OFR2 run on Sc3CoPt2 (P4/mmm), (001) biaxial strain, ε = +0.75% finished: electronic DOS in a window of about ±0.2 eV centered on the Fermi energy = 0.429 states/eV per atom
LDA run on W2TiS2Se2Te2 (P3m1) finished: electronic DOS in a window of about ±0.2 eV centered on the Fermi energy = 0.527 states/eV per atom, highest spin moment of any atom = 0.000 Bohr magnetons
r2SCAN-L run on MgLuCu2 (P4/mmm) finished: electronic DOS in a window of about ±0.2 eV centered on the Fermi energy = 0.487 states/eV per atom, ⟨vF⟩ = 6.263 10⁵ m/s
AM05 run on Co2Au2InSb (P-6m2) finished: electronic DOS in a window of about ±0.2 eV centered on the Fermi energy = 0.829 states/eV per atom, spin polarisation in the vicinity of the Fermi level = -35.40 %, highest spin moment of any atom = 0.493 Bohr magnetons
r2SCAN+rVV10 run on Ta2CoAl4 (Cm) finished: electronic DOS in a window of about ±0.2 eV centered on the Fermi energy = 0.376 states/eV per atom, spin polarisation in the vicinity of the Fermi level = -5.46 %, highest spin moment of any atom = 1.470 Bohr magnetons
PBEsol run on Sc5FePd4 (P4/mmm) finished: electronic DOS in a window of about ±0.2 eV centered on the Fermi energy = 0.542 states/eV per atom
TM run on CaNi2Ga (P6_3/mmc) finished: electronic DOS in a window of about ±0.2 eV centered on the Fermi energy = 0.629 states/eV per atom
PBEsol run on ScNi2Pt2Au (Imm2), (001) biaxial strain, ε = +1.6% finished: electronic DOS in a window of about ±0.2 eV centered on the Fermi energy = 0.847 states/eV per atom, strain energy = 6.478 meV/atom, direction-averaged in-plane stress σip (positive for tension) = 4.355 GPa
vdW-DF-cx run on Sc4ZrAg5 (P4/mmm) finished: electronic DOS in a window of about ±0.2 eV centered on the Fermi energy = 0.971 states/eV per atom
r2SCAN-L run on YSc2GaC (P4/mmm) finished: electronic DOS in a window of about ±0.2 eV centered on the Fermi energy = 0.179 states/eV per atom
r2SCAN+D3(BJ) run on hexagonal Sb2Te (P-3m1), -3% uniaxial strain along [11-20] finished: electronic DOS in a window of about ±0.2 eV centered on the Fermi energy = 0.080 states/eV per atom, strain energy = 4.780 meV/atom, uniaxial stress (tension positive) = -1.596 GPa
r2SCAN run on Fe5Ga (P4/mmm) finished: electronic DOS in a window of about ±0.2 eV centered on the Fermi energy = 0.631 states/eV per atom, spin polarisation in the vicinity of the Fermi level = -51.06 %, highest spin moment of any atom = 2.756 Bohr magnetons
HSE12s run on NdRh2Cd (Pmma) finished: electronic DOS in a window of about ±0.2 eV centered on the Fermi energy = 0.507 states/eV per atom
HSE06 run on NbAu5 (Cmmm) finished: electronic DOS in a window of about ±0.2 eV centered on the Fermi energy = 0.591 states/eV per atom
rSCAN run on Rb2NbCl6 (Fm-3m) finished: electronic DOS in a window of about ±0.2 eV centered on the Fermi energy = 1.145 states/eV per atom
PBEsol run on Pd2NiSn4 (R-3m) finished: electronic DOS in a window of about ±0.2 eV centered on the Fermi energy = 0.371 states/eV per atom
MS-B86bl run on MgScAl6 (P4/mmm), (001) biaxial strain, ε = -0.5% finished: electronic DOS in a window of about ±0.2 eV centered on the Fermi energy = 0.386 states/eV per atom, strain energy = 0.477 meV/atom, direction-averaged in-plane stress σip (positive for tension) = -0.903 GPa
TASK run on LaCoH5 (Immm) finished: electronic DOS in a window of about ±0.2 eV centered on the Fermi energy = 0.084 states/eV per atom
PBEsol+U run on Ca3CuN2O (P4/mmm), +1% uniaxial strain along [001] finished: electronic DOS in a window of about ±0.2 eV centered on the Fermi energy = 0.516 states/eV per atom
HSE06 run on MoNi3 (Pmmm) finished: electronic DOS in a window of about ±0.2 eV centered on the Fermi energy = 0.530 states/eV per atom, ⟨vF⟩ = 5.040 10⁵ m/s, Voigt–Reuss–Hill shear modulus = 101.1 GPa, VRH Young's modulus = 266.3 GPa, ΔE (vs. Pmmn phase) = 94.13 meV/atom, Poisson's ratio (Voigt–Reuss–Hill average) = 0.317
SCAN+rVV10 run on InAlPSb (P3m1) finished: electronic DOS in a window of about ±0.2 eV centered on the Fermi energy = 0.038 states/eV per atom
r2SCAN+rVV10 run on Al4N3P (R3m), with the lattice vectors of Ga4N3P finished: electronic DOS in a window of about ±0.2 eV centered on the Fermi energy = 0.076 states/eV per atom
WC run on TaRh3 (P6_3/mmc) finished: electronic DOS in a window of about ±0.2 eV centered on the Fermi energy = 0.668 states/eV per atom
LDA+SOC run on Ti4PbSb (P-6m2) finished: electronic DOS in a window of about ±0.2 eV centered on the Fermi energy = 1.202 states/eV per atom
HSEsol run on hcp elemental ruthenium (P6_3/mmc) finished: electronic DOS in a window of about ±0.2 eV centered on the Fermi energy = 0.600 states/eV per atom, ⟨vF⟩ = 9.035 10⁵ m/s
r2SCAN run on CuO (P42/mmc), +3% shear strain between [001] and [100] finished: electronic DOS in a window of about ±0.2 eV centered on the Fermi energy = 0.539 states/eV per atom, ⟨vF⟩ = 3.055 10⁵ m/s, strain energy = 0.224 meV/atom, shear component of the stress tensor = 0.249 GPa
PBEsol run on ordered NiGe0.5Si0.5 (P2_1/m) finished: electronic DOS in a window of about ±0.2 eV centered on the Fermi energy = 0.265 states/eV per atom
HSE06 run on BaSrCuP2 (Cmc2_1), (001) biaxial strain, ε = -1% finished: electronic DOS in a window of about ±0.2 eV centered on the Fermi energy = 0.381 states/eV per atom
PBEsol+SOC run on URhIn (P-62m), (0001) biaxial strain, ε = +1% finished: electronic DOS in a window of about ±0.2 eV centered on the Fermi energy = 1.879 states/eV per atom, highest spin moment of any atom = 1.432 Bohr magnetons, maximum absolute local orbital moment = 1.990 Bohr magnetons
LDA run on AgCu5P (P4/mmm), +1.2% biaxial strain in the (100) plane finished: electronic DOS in a window of about ±0.2 eV centered on the Fermi energy = 0.336 states/eV per atom
HSE12s run on ZrTi2MoZn2 (Cmmm), +3% uniaxial strain along [001], other dimensions held finished: electronic DOS in a window of about ±0.2 eV centered on the Fermi energy = 0.779 states/eV per atom, strain energy = 8.620 meV/atom, uniaxial stress (tension positive) = 4.964 GPa
r2SCAN run on W3Au (Pm-3n) (remark: doubtful) finished: electronic DOS in a window of about ±0.2 eV centered on the Fermi energy = 0.599 states/eV per atom